DFT results

With r2SCAN+rVV10, we obtain for a single Ti adatom on Ir(100) an energy change on exchange with a surface atom of 0.397 eV.
With PBEsol, we obtain for one Rh ad-atom on Rh(111) covered by 1.0 ML of pseudomorphic Co (remark: a lower site may have been missed; it's partly embedded in the top layer; the added element's arrangement is assumed) an energy change on exchange with a surface atom of -0.180 eV.
Calculations on a single Pd adatom on the Cu(100) surface with r2SCAN+rVV10 yield an energy change on exchange with a surface atom of -0.170 eV.
Calculations on a single Au adatom on the Al(110) surface with r2SCAN+rVV10 yield an energy change on exchange with a surface atom of -0.038 eV.